DFT results

ωB97M-V/SMD//B3LYP-D4 gives the H3PO4-assisted Si-O hydrolysis step in aqueous etching of SiO2 (modeled by the Si(OH)2F-OSiH3 cluster) (3 additional explicit water molecules, 1 M etchant, associative mechanism) (remark: this method missed its lab check) a free energy of activation ΔG_act (25 °C, max. rise from reactants or any prior minimum) of 55.8 kJ/mol, a common logarithm of the transition-state theory (TST) rate per bond per second in 1 molar etchant at 25 °C of 3.0 and a log_10 of the second-order transition-state theory rate constant per bond in M⁻¹ s⁻¹ (25 °C, dilute limit) of 3.0.
PBE0-D3(BJ)/SMD//B3LYP-D4 predicts that the aqueous oxidation of the Si-Si bond of SiH2-Si on an edge of a ten-atom cage cut from silicon and capped with H, as on a (100) face (a cluster model of silicon) by peracetic acid (single-step oxidation in 1 M etchant, 3 extra water molecules treated explicitly) (remark: this method missed its lab check) has a free energy of activation ΔG_act (25 °C, max. rise from reactants or any prior minimum) of 105.6 kJ/mol and a common logarithm of the transition-state theory (TST) rate per bond per second in 1 molar etchant at 25 °C of -5.7.
PBE0-D3(BJ)/SMD//B3LYP-D4 gives the aqueous oxidation of the Si-Si bond of SiH(OSiH3)2-SiH3 (a cluster model of silicon's native oxide) by H2O2 (1 M etchant, +3 explicit H2O, multi-step oxidation) (remark: this method missed its lab check) a free energy of activation ΔG_act (25 °C, max. rise from reactants or any prior minimum) of 91.8 kJ/mol and a common logarithm of the transition-state theory (TST) rate per bond per second in 1 molar etchant at 25 °C of -3.3.
LC-ωPBE-D3(BJ)/SMD//B3LYP-D4 gives the splitting of the germanium model compound GeH(GeH3)F-GeH3 at the Ge-Ge bond by the OH⁻ anion in water (3 additional explicit water molecules, 1 M etchant, associative mechanism) (remark: this method missed its lab check; ωB97M-V's barriers for Ge and SiGe are far above those from measured etch rates) a free energy of activation ΔG_act (25 °C, max. rise from reactants or any prior minimum) of 92.3 kJ/mol and a common logarithm of the transition-state theory (TST) rate per bond per second in 1 molar etchant at 25 °C of -3.4.
LC-ωPBE-D3(BJ)/SMD//B3LYP-D4 predicts that the aqueous cleavage of the Si-N bond of Si(NH2)3-NHSi(NH2)3 (a cluster model of silicon nitride) by HF (3 further explicit waters, etchant at 1 mol/L, an alternative to the lowest path found, associative path) (remark: this method missed its lab check; ωB97M-V's Si-N barriers are far below those from measured etch rates) has a free energy of activation ΔG_act (25 °C, max. rise from reactants or any prior minimum) of 58.2 kJ/mol.
DLPNO-CCSD(T)/CBS//B3LYP-D4 plus ωB97M-V/SMD solvation gives the aqueous cleavage of the Al-N bond of Al(OH)2(H2O)-NHAl(OH)2(H2O) (a cluster model of AlN) by HF with H3O⁺ (3 further explicit waters, etchant at 1 mol/L, its parts already together, a path on which the metal first binds the new group) (remark: this method missed its lab check; the metal has fewer neighbors than in many solids, so may react far more easily than its film; the metal may hold too few waters; ωB97M-V's barriers on metals are below measured ones; forms with a further bridge, which can be much lower, were left out) a free energy of activation ΔG_act (25 °C, max. rise from reactants or any prior minimum) of 76.5 kJ/mol and a log₁₀(k_TST/s⁻¹) per bond (25 °C, [preassociated etchant] = 1 M) of -0.6.
r²SCAN-D4/SMD//B3LYP-D4 predicts that the aqueous cleavage of the Si-O bond of Si(OSiH3)2(OCH3)-OSiH3 (a cluster model of SiO2) by HF2⁻ (3 further explicit waters, etchant at 1 mol/L, associative path) (remark: this method missed its lab check) has a free energy of activation ΔG_act (25 °C, max. rise from reactants or any prior minimum) of 56.1 kJ/mol and a common logarithm of the transition-state theory (TST) rate per bond per second in 1 molar etchant at 25 °C of 3.0.
ωB97M-V/SMD//B3LYP-D4 gives the aqueous cleavage of the Hf-O bond of Hf(OH)3-OHf(OH)3 (a cluster model of HfO2) by F⁻ (3 further explicit waters, etchant at 1 mol/L, a path on which the metal first binds the new group) (remark: this method missed its lab check; the metal has fewer neighbors than in many solids, so may react far more easily than its film; the metal may hold too few waters; ωB97M-V's barriers on metals are below measured ones; forms with a further bridge, which can be much lower, were left out) a free energy of activation ΔG_act (25 °C, max. rise from reactants or any prior minimum) of 53.2 kJ/mol and a common logarithm of the transition-state theory (TST) rate per bond per second in 1 molar etchant at 25 °C of 3.5.
ωB97M-V/C-PCM//B3LYP-D4 predicts that the aqueous cleavage of the Si-C bond of Si(OH)3-CH2Cl (a cluster model of a low-k film, as made or after a plasma) by water (associative mechanism in pure water, 3 extra explicit H2O, alternative to the lowest-energy path found) (remark: this method missed its lab check) has a free energy of activation ΔG_act (25 °C, max. rise from reactants or any prior minimum) of 176.2 kJ/mol.
PBE0-D3(BJ)/SMD//B3LYP-D4 predicts that the breaking of the Si-N bond by F⁻(aq) in silicon nitride modeled as the cluster Si(NH2)2F-NHSiH3 (6 additional explicit waters, etchant concentration 1 mol/L, associative mechanism, alternative to the lowest-energy path located) (remark: this method missed its lab check; ωB97M-V's Si-N barriers are far below those from measured etch rates) has a free energy of activation ΔG_act (25 °C, max. rise from reactants or any prior minimum) of 64.0 kJ/mol.
ωB97M-V/C-PCM//B3LYP-D4 predicts that the aqueous Ga(OH)2(H2O)-PH2 + HBr reaction (Ga–P cleavage, GaP cluster model) (via initial addition of the incoming ligand to the metal, 1 M etchant as a preformed complex, 3 added explicit waters) (remark: this method missed its lab check; the metal has fewer neighbors than in many solids, so may react far more easily than its film; the metal may hold too few waters; ωB97M-V's barriers on metals are below measured ones) has a free energy of activation ΔG_act (25 °C, max. rise from reactants or any prior minimum) of 72.3 kJ/mol and a log₁₀(k_TST/s⁻¹) per bond (25 °C, [preassociated etchant] = 1 M) of 0.1.
r²SCAN-D4/SMD//B3LYP-D4 gives neutral aqueous hydrolysis of SiF3–OSi(OH)2F (a cluster mimicking SiO2) at the Si–O bond (associative mechanism in pure water, 3 extra explicit H2O, alternative to the lowest-energy path found) (remark: this method missed its lab check) a free energy of activation ΔG_act (25 °C, max. rise from reactants or any prior minimum) of 24.4 kJ/mol.
r²SCAN-D4/SMD//B3LYP-D4 gives the aqueous cleavage of the Hf-O bond of Hf(OH)3-OZr(OH)3 (a cluster model of doped or mixed HfO2) by HF with H3O⁺ (via initial addition of the incoming ligand to the metal, 1 M etchant as a preformed complex, 3 added explicit waters) (remark: this method missed its lab check; another path, with a much lower barrier, may be taken instead; the metal has fewer neighbors than in many solids, so may react far more easily than its film; the metal may hold too few waters; ωB97M-V's barriers on metals are below measured ones; forms with a further bridge, which can be much lower, were left out) a free energy of activation ΔG_act (25 °C, max. rise from reactants or any prior minimum) of 63.5 kJ/mol and a log₁₀(k_TST/s⁻¹) per bond (25 °C, [preassociated etchant] = 1 M) of 1.7.
PBE0-D3(BJ)/SMD//B3LYP-D4 predicts that neutral aqueous hydrolysis of Si(OH)3–OSi(OH)3 (a cluster mimicking SiO2) at the Si–O bond (associative mechanism in pure water, 4 extra explicit H2O, alternative to the lowest-energy path found) (remark: this method missed its lab check) has a free energy of activation ΔG_act (25 °C, max. rise from reactants or any prior minimum) of 78.9 kJ/mol.
PBE0-D3(BJ)/SMD//B3LYP-D4 gives neutral aqueous hydrolysis of Si(NH2)3–NHSi(CH3)3 (a cluster mimicking SiCN) at the Si–N bond (microsolvated by 3 additional waters, in pure water, associative channel) (remark: this method missed its lab check; ωB97M-V's Si-N barriers are far below those from measured etch rates) a free energy of activation ΔG_act (25 °C, max. rise from reactants or any prior minimum) of 72.9 kJ/mol and a decadic logarithm of the Eyring–Polanyi rate per bond in s⁻¹ at 25 °C in neat water of 0.0.
DLPNO-CCSD(T)/CBS//B3LYP-D4 plus ωB97M-V/SMD solvation gives splitting of SiF3–CH3 (a cluster mimicking low-k organosilica) at the Si–C bond by HF2⁻ under aqueous conditions (1 further explicit water, etchant at 1 mol/L, associative path) (remark: this method missed its lab check; B3LYP-D4 and ωB97M-V disagree, so the saddle may be misplaced; with so few waters the separated reactants lie too high, so the etchant seems too reactive) a free energy of activation ΔG_act (25 °C, max. rise from reactants or any prior minimum) of 133.3 kJ/mol and a common logarithm of the transition-state theory (TST) rate per bond per second in 1 molar etchant at 25 °C of -10.6.